* amorphous In-Zn oxide (In:Zn = 1:2), O atom (bonded to 1 In and 3 Zn; 3.21 Å from the defect) at an O vacancy holding one H (charge +1; as H on metal; the missing O was bonded to 1 In and 2 Zn; nearest metals Zn at 1.9 Å, In at 2.0 Å, Zn at 2.0 Å, In at 3.2 Å and Zn at 3.3 Å): r²SCAN (remark: not checked against measurements; a learned potential made the glass; without the cell's charged background, about 0.2 eV higher per unit of positive charge; with the core hole its sign may differ) O 1s binding energy shift without final-state effects, relative to the O average in the defect-free film 0.37 eV, initial-state contribution to the O 1s binding energy shift, referenced to the same atom with no defect present 0.08 eV